Relaxed structures from a DFT study of interstitial Ni at the Si core of the Frank partial of vacancy type in SiC (P63mc)

They can include metastable forms and reference structures, such as a clean host or a free molecule. Learned potentials proposed many of the starting structures, and made any amorphous part.

The defect in the dipole's cell (C360NiSi360, charge +1, net moment 1 μB), relaxed in r2SCAN:
721
Lattice="15.9459 -19.0004 0.0069 16.0182 19.0004 0.1043 0 0 12.3107" pbc="T T T"
C 15.93 -9.075 0.035
Si 14.172 -8.365 0.028
Si 10.654 -5.571 0.022
Si 21.26 -10.887 0.05
C 21.247 -8.996 0.057
Si 19.465 -8.44 0.052
Si 24.791 -8.049 0.071
C 19.47 -6.554 0.071
C 14.188 -6.488 0.052
Si 15.972 -5.931 0.068
Si 21.221 -5.878 0.071
C 16.019 -4.061 0.1
C 21.23 -4.017 0.086
C 10.702 -3.707 0.07
Si 17.78 -3.441 0.102
Si 12.541 -3.336 0.102
C 17.857 -1.567 0.134
Si 21.273 -0.929 0.092
C 8.985 2.863 0.124
C 19.478 3.424 0.138
Si 21.234 3.999 0.124
Si 16.025 4.056 0.146
C 10.685 5.603 0.119
Si 7.114 5.744 0.072
C 16.006 5.929 0.121
C 21.27 5.855 0.104
Si 12.454 6.372 0.12
Si 17.766 6.571 0.112
C 7.123 7.652 0.07
C 12.464 8.252 0.101
C 17.765 8.463 0.093
Si 10.655 8.676 0.092
Si 15.988 9.075 0.094
C 10.657 10.561 0.074
C 12.684 -1.511 0.182
Si 10.973 -0.87 0.234
Si 16.117 -0.936 0.151
C 16.116 0.93 0.182
C 21.184 0.907 0.199
Si 14.38 1.55 0.203
Si 19.479 1.553 0.172
C 14.288 3.409 0.16
Si 10.729 3.744 0.156
C 11.038 0.918 0.293
Si 9.218 1.023 0.401
Ni 26.202 -1.09 0.714
Si 6.353 0.23 1.231
C 7.992 -3.318 1.414
Si 4.455 -2.306 1.43
C 4.49 -0.357 1.358
Si 0.799 0.326 1.447
C 16.784 -16.752 1.487
C 18.616 -14.2 1.529
C 13.238 -14.025 1.518
Si 15.038 -13.48 1.526
C 9.726 -11.097 1.527
Si 13.285 -10.817 1.544
C 7.94 -8.386 1.508
Si 11.508 -8.145 1.545
C 6.159 -5.674 1.485
Si 7.964 -5.223 1.47
C 2.625 -2.902 1.461
Si 23.923 -1.01 1.511
C 23.853 0.802 1.47
C 6.346 2.284 1.487
Si 2.667 2.879 1.482
Si 20.405 -13.519 1.555
C 15.041 -11.566 1.551
C 20.398 -11.589 1.58
Si 18.604 -10.998 1.568
C 18.592 -9.099 1.584
C 13.261 -8.928 1.56
C 23.92 -8.75 1.607
Si 16.823 -8.458 1.58
Si 22.116 -8.304 1.599
C 16.835 -6.57 1.604
C 22.12 -6.427 1.609
C 11.512 -6.264 1.561
Si 18.599 -5.942 1.612
Si 13.331 -5.832 1.594
Si 23.87 -5.698 1.604
C 18.634 -4.068 1.636
C 13.389 -3.983 1.637
C 23.854 -3.844 1.597
Si 15.172 -3.419 1.645
Si 20.381 -3.414 1.634
Si 9.811 -3.011 1.612
Si 25.522 -2.991 1.632
C 29.121 -2.947 1.602
C 30.899 -0.307 1.576
C 27.377 2.578 1.593
Si 29.212 3.049 1.599
Si 8.035 3.306 1.637
Si 23.883 3.782 1.579
C 8.026 5.217 1.623
C 23.931 5.632 1.602
Si 25.749 6.009 1.614
Si 9.773 6.094 1.65
Si 20.411 6.508 1.641
C 9.792 7.98 1.634
Si 7.977 8.369 1.611
C 15.119 8.421 1.637
C 20.414 8.39 1.625
Si 23.99 8.726 1.616
Si 13.325 8.937 1.636
Si 18.652 9.076 1.628
C 13.315 10.839 1.618
C 18.638 10.975 1.613
Si 11.507 11.29 1.612
Si 22.197 11.416 1.609
Si 16.855 11.63 1.613
C 11.491 13.214 1.603
C 16.837 13.554 1.598
Si 13.222 14.073 1.603
Si 18.636 14.172 1.589
Si 14.984 16.75 1.583
C 15.267 -1.555 1.689
C 20.469 -1.549 1.664
Si 13.54 -0.916 1.719
Si 18.71 -0.941 1.679
Si 27.304 0.606 1.707
C 18.69 0.925 1.73
Si 22.105 1.478 1.701
Si 16.95 1.561 1.722
C 11.675 3.32 1.706
C 22.1 3.329 1.652
C 16.891 3.437 1.688
Si 13.405 3.988 1.695
Si 18.635 4.055 1.678
C 13.368 5.84 1.663
C 18.638 5.93 1.654
Si 15.121 6.534 1.657
C 9.943 -1.179 1.802
C 13.561 0.925 1.752
Si 11.822 1.505 1.807
C 8.758 -0.07 2.05
C 7.277 -0.561 2.618
Si 7.176 -2.51 2.908
Si 3.569 0.306 2.932
Si 24.949 1.273 2.861
C 14.057 -16.682 3.031
Si 15.887 -16.089 3.034
Si 8.842 -7.847 3.047
C 8.826 -5.949 3.026
Si 5.308 -4.947 3.017
C 5.341 -3.003 2.979
C 1.721 -0.324 2.976
C 3.586 2.238 3.012
Si 5.404 2.907 3.035
C 15.917 -14.167 3.061
Si 17.716 -13.553 3.073
Si 12.393 -13.279 3.062
C 17.715 -11.636 3.101
C 12.385 -11.374 3.08
Si 15.941 -10.967 3.095
Si 21.261 -10.887 3.126
Si 10.634 -10.564 3.069
C 15.93 -9.073 3.114
C 21.248 -8.996 3.131
C 10.595 -8.676 3.078
Si 14.173 -8.364 3.106
Si 19.466 -8.439 3.129
Si 24.792 -8.046 3.146
C 19.473 -6.552 3.147
C 14.188 -6.488 3.13
C 24.795 -6.168 3.142
Si 15.973 -5.931 3.146
Si 10.654 -5.57 3.1
C 10.702 -3.707 3.148
Si 28.182 -2.329 3.137
C 23.121 -1.491 3.138
Si 30.023 0.364 3.139
C 24.73 3.077 3.113
C 5.381 4.87 3.087
Si 7.114 5.744 3.149
Si 23.074 6.327 3.146
C 7.123 7.652 3.148
C 21.3 10.846 3.15
Si 19.535 11.586 3.149
C 14.146 13.488 3.143
C 19.524 13.506 3.131
Si 15.929 14.184 3.136
C 15.906 16.116 3.122
Si 17.731 16.75 3.104
Si 21.225 -5.876 3.153
Si 26.519 -5.284 3.154
C 16.021 -4.061 3.178
C 21.241 -4.013 3.166
Si 17.782 -3.441 3.181
Si 12.54 -3.336 3.18
Si 22.976 -3.347 3.16
C 26.494 -3.334 3.157
C 17.861 -1.568 3.215
Si 16.12 -0.938 3.229
Si 21.345 -0.933 3.212
C 28.186 -0.254 3.16
C 8.984 2.863 3.201
C 14.29 3.409 3.237
C 19.502 3.415 3.215
Si 26.577 3.385 3.152
Si 10.729 3.744 3.233
Si 21.26 3.975 3.2
Si 16.027 4.055 3.223
C 26.61 5.277 3.157
C 10.684 5.603 3.196
C 21.279 5.838 3.175
C 16.007 5.928 3.198
Si 12.453 6.372 3.198
Si 17.766 6.569 3.189
C 23.074 8.201 3.153
C 12.463 8.252 3.179
C 17.765 8.461 3.17
Si 10.655 8.677 3.17
Si 21.318 8.956 3.159
Si 15.988 9.075 3.172
C 10.658 10.562 3.152
C 15.971 10.979 3.156
Si 14.173 11.546 3.155
C 12.683 -1.512 3.259
Si 10.972 -0.87 3.312
C 16.12 0.927 3.259
C 21.359 0.909 3.301
Si 14.383 1.549 3.28
Si 19.571 1.548 3.261
C 11.036 0.918 3.37
Si 9.217 1.023 3.479
Si 6.353 0.23 4.309
C 4.49 -0.357 4.437
Si 7.964 -5.223 4.547
C 7.992 -3.317 4.491
C 2.625 -2.902 4.54
Si 4.455 -2.305 4.509
Si 0.809 0.326 4.535
C 25.348 0.401 4.477
C 16.789 -16.75 4.567
C 18.618 -14.199 4.608
C 13.237 -14.031 4.595
Si 15.036 -13.482 4.605
Si 20.406 -13.519 4.633
C 15.041 -11.567 4.629
C 9.727 -11.093 4.607
Si 18.605 -10.997 4.646
Si 13.285 -10.816 4.624
C 13.261 -8.927 4.639
C 7.94 -8.385 4.585
Si 11.508 -8.145 4.623
C 11.512 -6.264 4.639
C 6.159 -5.674 4.563
Si 24.229 -1.125 4.617
Si 27.264 0.521 4.646
C 6.346 2.285 4.565
Si 2.669 2.88 4.561
C 20.398 -11.589 4.657
C 18.593 -9.098 4.662
C 23.92 -8.749 4.684
Si 16.824 -8.458 4.659
Si 22.112 -8.312 4.678
C 16.837 -6.569 4.682
C 22.111 -6.444 4.689
Si 18.601 -5.941 4.69
Si 13.332 -5.832 4.672
Si 23.859 -5.729 4.69
C 18.638 -4.067 4.713
C 13.389 -3.983 4.714
C 23.84 -3.914 4.688
Si 15.172 -3.42 4.722
Si 20.385 -3.411 4.713
Si 9.81 -3.011 4.69
Si 25.487 -2.994 4.693
C 29.117 -2.936 4.676
C 20.48 -1.547 4.744
C 30.93 -0.304 4.667
C 27.384 2.528 4.671
Si 29.205 3.037 4.681
Si 8.034 3.306 4.715
C 22.105 3.35 4.748
Si 23.891 3.792 4.665
C 8.026 5.217 4.701
C 23.937 5.64 4.672
C 13.367 5.84 4.74
C 18.64 5.927 4.727
Si 25.753 6.016 4.698
Si 9.773 6.094 4.728
Si 15.121 6.534 4.733
Si 20.414 6.503 4.712
C 9.793 7.979 4.711
Si 7.978 8.37 4.689
C 15.119 8.421 4.714
C 20.415 8.386 4.699
Si 23.99 8.727 4.693
Si 13.326 8.937 4.714
Si 18.652 9.075 4.704
C 13.316 10.838 4.696
C 18.638 10.974 4.691
Si 11.508 11.291 4.691
Si 22.198 11.417 4.686
Si 16.856 11.631 4.691
C 11.495 13.212 4.682
C 16.838 13.554 4.677
Si 13.22 14.083 4.68
Si 18.636 14.173 4.668
Si 14.984 16.755 4.663
C 15.267 -1.556 4.765
Si 13.54 -0.917 4.795
Si 18.721 -0.942 4.754
C 13.561 0.925 4.827
C 18.716 0.924 4.79
Si 16.965 1.56 4.787
C 11.674 3.32 4.783
C 16.897 3.436 4.761
Si 13.404 3.988 4.77
Si 18.642 4.052 4.751
C 9.942 -1.179 4.88
Si 11.821 1.505 4.883
Si 22.199 1.506 4.92
C 8.757 -0.07 5.127
C 7.277 -0.561 5.696
Si 24.49 1.265 5.922
Si 7.176 -2.51 5.986
Si 3.569 0.306 6.013
C 14.048 -16.69 6.11
Si 15.88 -16.095 6.112
C 15.914 -14.171 6.139
Si 12.383 -13.292 6.137
Si 10.634 -10.564 6.148
Si 8.842 -7.846 6.124
C 8.826 -5.949 6.103
Si 5.308 -4.947 6.095
C 5.341 -3.003 6.058
C 1.726 -0.325 6.061
C 3.586 2.237 6.091
Si 5.404 2.907 6.114
Si 17.713 -13.555 6.151
C 17.714 -11.637 6.178
C 12.381 -11.381 6.157
Si 15.94 -10.968 6.173
Si 21.26 -10.889 6.205
C 15.93 -9.074 6.191
C 21.247 -9.001 6.211
C 10.595 -8.675 6.156
Si 14.173 -8.365 6.185
Si 19.467 -8.438 6.207
Si 24.795 -8.05 6.227
C 14.188 -6.488 6.208
C 19.474 -6.55 6.226
C 24.798 -6.18 6.225
Si 15.973 -5.931 6.224
Si 21.227 -5.872 6.229
Si 10.654 -5.571 6.178
Si 26.517 -5.275 6.228
C 21.244 -4.004 6.244
C 10.701 -3.707 6.225
Si 22.982 -3.327 6.218
C 26.491 -3.34 6.224
Si 28.164 -2.339 6.211
C 23.153 -1.426 6.187
C 28.089 -0.272 6.191
Si 29.983 0.358 6.198
C 24.708 3.084 6.181
Si 26.55 3.331 6.215
C 5.381 4.87 6.165
C 26.602 5.25 6.229
Si 7.115 5.744 6.227
Si 23.072 6.328 6.219
C 7.123 7.652 6.225
C 23.074 8.203 6.229
C 17.765 8.462 6.246
Si 10.657 8.675 6.248
Si 21.317 8.957 6.234
Si 15.988 9.076 6.249
C 10.66 10.558 6.23
C 21.3 10.847 6.226
C 15.971 10.98 6.233
Si 14.172 11.548 6.232
Si 19.534 11.586 6.226
C 14.145 13.492 6.22
C 19.524 13.506 6.209
Si 15.928 14.185 6.215
C 15.903 16.116 6.202
Si 17.73 16.75 6.184
C 16.021 -4.061 6.255
Si 17.783 -3.441 6.256
Si 12.54 -3.336 6.257
C 17.862 -1.567 6.286
C 12.681 -1.512 6.335
Si 16.121 -0.937 6.302
Si 21.351 -0.919 6.286
C 16.123 0.928 6.325
Si 19.539 1.549 6.347
C 8.984 2.864 6.279
C 14.29 3.408 6.312
C 19.492 3.419 6.294
Si 10.729 3.744 6.31
Si 21.247 3.988 6.281
Si 16.027 4.055 6.297
C 10.685 5.603 6.274
C 21.274 5.848 6.253
C 16.007 5.928 6.273
Si 12.453 6.371 6.275
Si 17.766 6.57 6.263
C 12.465 8.25 6.256
Si 10.971 -0.87 6.388
C 11.036 0.918 6.447
C 21.28 0.913 6.411
Si 14.384 1.549 6.351
Si 9.216 1.023 6.556
Si 6.353 0.23 7.388
C 4.491 -0.358 7.517
C 25.254 0.454 7.54
C 16.782 -16.753 7.645
C 6.159 -5.674 7.64
Si 7.964 -5.223 7.625
C 7.992 -3.318 7.569
C 2.625 -2.902 7.619
Si 4.455 -2.306 7.588
Si 0.791 0.324 7.609
C 6.346 2.284 7.643
Si 2.665 2.877 7.638
C 18.615 -14.202 7.686
C 13.23 -14.038 7.672
Si 15.03 -13.487 7.681
Si 20.404 -13.52 7.711
C 15.038 -11.57 7.706
C 20.397 -11.591 7.735
C 9.726 -11.097 7.683
Si 18.604 -10.999 7.724
Si 13.282 -10.821 7.701
C 18.592 -9.099 7.74
C 13.26 -8.93 7.716
Si 16.823 -8.459 7.737
C 7.94 -8.385 7.662
Si 11.508 -8.145 7.701
C 11.512 -6.264 7.717
Si 13.331 -5.832 7.749
Si 24.218 -1.111 7.704
C 30.892 -0.307 7.738
Si 27.182 0.533 7.685
C 27.364 2.521 7.745
Si 23.871 3.797 7.733
C 23.929 5.644 7.748
Si 18.636 14.173 7.746
Si 14.971 16.754 7.739
C 23.919 -8.754 7.762
Si 22.112 -8.313 7.754
C 16.836 -6.57 7.759
C 22.111 -6.443 7.765
Si 18.6 -5.941 7.767
Si 23.858 -5.721 7.76
C 18.635 -4.067 7.79
C 13.388 -3.983 7.792
C 23.836 -3.899 7.757
Si 15.171 -3.419 7.798
Si 20.382 -3.41 7.787
Si 9.811 -3.011 7.768
Si 25.487 -2.982 7.758
C 29.105 -2.935 7.755
C 15.264 -1.555 7.838
C 20.477 -1.549 7.814
Si 18.715 -0.94 7.827
Si 29.187 3.029 7.754
Si 8.035 3.306 7.793
C 16.887 3.438 7.838
C 22.084 3.361 7.827
Si 13.404 3.988 7.847
Si 18.631 4.057 7.826
C 8.026 5.217 7.779
C 13.368 5.839 7.817
C 18.635 5.932 7.804
Si 25.75 6.007 7.769
Si 9.773 6.093 7.805
Si 15.121 6.534 7.81
Si 20.407 6.514 7.787
C 9.793 7.978 7.789
Si 7.977 8.367 7.766
C 15.12 8.421 7.791
C 20.412 8.394 7.775
Si 23.99 8.727 7.769
Si 13.326 8.937 7.791
Si 18.65 9.078 7.781
C 13.316 10.838 7.773
C 18.637 10.976 7.768
Si 11.508 11.292 7.767
Si 22.197 11.417 7.763
Si 16.855 11.631 7.769
C 11.493 13.21 7.759
C 16.837 13.554 7.755
Si 13.214 14.084 7.756
Si 13.538 -0.916 7.87
C 13.56 0.926 7.9
C 18.68 0.925 7.869
Si 16.944 1.561 7.864
C 11.674 3.32 7.86
C 9.943 -1.179 7.958
Si 11.821 1.506 7.958
Si 22.146 1.517 7.999
C 8.759 -0.07 8.205
C 7.278 -0.561 8.774
Si 24.442 1.275 9.014
C 5.342 -3.004 9.135
Si 7.176 -2.511 9.064
C 1.712 -0.326 9.136
Si 3.565 0.305 9.09
C 14.035 -16.692 9.186
Si 15.871 -16.098 9.187
C 15.909 -14.174 9.216
Si 17.71 -13.557 9.228
Si 12.377 -13.296 9.213
C 12.379 -11.385 9.235
Si 15.938 -10.97 9.25
Si 10.633 -10.566 9.224
C 10.595 -8.677 9.233
Si 8.841 -7.848 9.202
C 8.826 -5.949 9.181
Si 5.309 -4.947 9.173
C 3.584 2.236 9.168
Si 5.403 2.906 9.191
C 5.38 4.869 9.242
C 17.712 -11.639 9.255
Si 21.26 -10.89 9.282
C 15.929 -9.076 9.269
C 21.246 -9.001 9.288
Si 14.172 -8.366 9.262
Si 19.466 -8.439 9.284
Si 24.794 -8.051 9.301
C 19.472 -6.551 9.303
C 14.187 -6.489 9.285
C 24.796 -6.18 9.297
Si 15.972 -5.932 9.301
Si 21.225 -5.874 9.305
Si 10.654 -5.571 9.255
Si 26.513 -5.277 9.3
C 16.018 -4.062 9.332
C 21.239 -4.007 9.319
C 10.702 -3.707 9.303
Si 17.778 -3.442 9.332
Si 12.541 -3.336 9.335
Si 22.973 -3.327 9.288
C 26.482 -3.341 9.298
Si 28.145 -2.333 9.285
C 23.134 -1.426 9.263
C 28.029 -0.267 9.259
Si 29.948 0.359 9.27
C 24.686 3.09 9.258
Si 26.531 3.33 9.282
C 26.594 5.247 9.306
Si 7.114 5.743 9.305
C 21.266 5.863 9.326
Si 23.065 6.339 9.293
Si 17.765 6.572 9.342
C 7.122 7.651 9.303
C 23.071 8.209 9.305
C 12.465 8.25 9.334
C 17.765 8.464 9.324
Si 10.656 8.675 9.325
Si 21.316 8.959 9.313
Si 15.988 9.076 9.327
C 10.659 10.558 9.307
C 21.299 10.848 9.304
C 15.97 10.98 9.311
Si 14.172 11.547 9.308
Si 19.534 11.586 9.304
C 14.143 13.491 9.296
C 19.524 13.506 9.287
Si 15.926 14.185 9.292
C 15.898 16.116 9.278
Si 17.726 16.749 9.26
C 17.848 -1.569 9.357
C 12.684 -1.511 9.414
Si 16.112 -0.936 9.376
Si 21.33 -0.921 9.358
C 16.107 0.929 9.403
Si 14.375 1.55 9.429
Si 19.5 1.553 9.416
C 8.985 2.863 9.357
C 14.286 3.409 9.39
C 19.475 3.424 9.368
Si 10.729 3.743 9.388
Si 21.225 4.009 9.351
Si 16.023 4.057 9.375
C 10.685 5.603 9.352
C 16.006 5.93 9.352
Si 12.454 6.371 9.353
Si 10.973 -0.87 9.467
C 11.038 0.918 9.525
C 21.23 0.911 9.474
Si 9.218 1.023 9.634
Si 6.353 0.23 10.464
C 7.993 -3.318 10.647
C 4.489 -0.358 10.592
C 16.778 -16.754 10.72
C 7.939 -8.386 10.741
C 6.159 -5.674 10.718
Si 7.965 -5.223 10.703
C 2.624 -2.903 10.694
Si 4.455 -2.306 10.664
Si 0.785 0.325 10.685
C 25.199 0.454 10.682
C 6.346 2.284 10.72
Si 2.664 2.877 10.715
C 18.614 -14.202 10.763
C 13.226 -14.04 10.75
Si 15.028 -13.489 10.758
Si 20.404 -13.52 10.788
C 15.037 -11.572 10.784
C 20.397 -11.59 10.813
C 9.727 -11.096 10.76
Si 18.603 -10.999 10.8
Si 13.281 -10.821 10.778
C 18.592 -9.1 10.817
C 13.26 -8.931 10.793
C 23.919 -8.751 10.84
Si 16.823 -8.459 10.813
Si 22.111 -8.313 10.831
Si 11.508 -8.146 10.778
C 16.834 -6.571 10.836
C 22.109 -6.445 10.842
C 11.512 -6.265 10.794
Si 18.597 -5.944 10.844
Si 13.331 -5.832 10.826
Si 23.856 -5.729 10.83
C 23.831 -3.912 10.826
Si 9.811 -3.011 10.845
Si 25.471 -2.993 10.823
C 29.105 -2.938 10.823
Si 24.177 -1.123 10.792
C 30.869 -0.308 10.814
Si 27.143 0.561 10.768
C 27.351 2.524 10.817
Si 29.18 3.027 10.829
Si 23.854 3.825 10.797
C 23.923 5.662 10.822
Si 25.747 6.009 10.846
Si 7.977 8.369 10.844
Si 23.989 8.725 10.848
C 18.637 10.976 10.846
Si 11.506 11.289 10.844
Si 22.197 11.416 10.842
Si 16.855 11.631 10.846
C 11.489 13.213 10.836
C 16.837 13.554 10.831
Si 13.215 14.076 10.831
Si 18.636 14.172 10.822
Si 14.97 16.752 10.814
C 18.628 -4.071 10.867
C 13.389 -3.983 10.87
Si 15.171 -3.419 10.877
Si 20.371 -3.417 10.86
C 15.267 -1.554 10.92
C 20.436 -1.558 10.871
Si 18.69 -0.939 10.896
C 18.652 0.926 10.941
Si 16.927 1.563 10.941
Si 8.035 3.306 10.87
C 11.674 3.32 10.939
C 16.883 3.44 10.917
C 22.06 3.393 10.887
Si 13.404 3.988 10.927
Si 18.627 4.06 10.907
C 8.026 5.216 10.856
C 13.368 5.84 10.896
C 18.635 5.934 10.884
Si 9.773 6.093 10.883
Si 15.121 6.534 10.889
Si 20.408 6.513 10.871
C 9.793 7.978 10.866
C 15.12 8.421 10.87
C 20.414 8.393 10.857
Si 13.325 8.936 10.868
Si 18.651 9.077 10.86
C 13.314 10.839 10.85
C 9.944 -1.179 11.035
Si 13.54 -0.915 10.951
C 13.561 0.926 10.983
Si 11.822 1.506 11.039
Si 22.068 1.549 11.02
C 8.759 -0.069 11.283
C 7.278 -0.561 11.851
Si 24.233 1.362 12.01
Si 7.176 -2.51 12.141
C 5.341 -3.004 12.212
C 1.716 -0.326 12.207
Si 3.567 0.305 12.164
C 3.584 2.236 12.244
C 14.033 -16.694 12.263
Si 15.877 -16.097 12.265
C 15.91 -14.174 12.293
Si 17.712 -13.557 12.305
Si 12.378 -13.293 12.292
C 17.713 -11.639 12.333
C 12.379 -11.382 12.313
Si 15.939 -10.969 12.326
Si 10.633 -10.565 12.302
C 10.595 -8.676 12.311
Si 8.841 -7.848 12.28
C 8.826 -5.949 12.259
Si 5.309 -4.947 12.25
Si 22.956 -3.344 12.348
C 23.035 -1.49 12.285
C 28.001 -0.243 12.343
Si 5.403 2.907 12.268
C 24.685 3.117 12.307
Si 26.527 3.333 12.348
C 5.38 4.87 12.32
Si 17.728 16.749 12.336
C 24.791 -6.173 12.377
Si 26.508 -5.298 12.38
C 26.481 -3.345 12.366
Si 28.183 -2.393 12.373
Si 29.962 0.361 12.363
C 26.596 5.249 12.385
Si 23.069 6.329 12.381
C 23.073 8.203 12.388
Si 21.317 8.957 12.393
C 21.3 10.846 12.383
C 15.971 10.979 12.389
Si 14.172 11.546 12.386
Si 19.534 11.586 12.382
C 14.144 13.49 12.373
C 19.524 13.506 12.364
Si 15.928 14.184 12.368
C 15.9 16.115 12.352
